1. NbSn3S8 (P-3m1), at 2 GPa: HISS N(E) within ~0.4 eV of E_F 0.249 states/eV per atom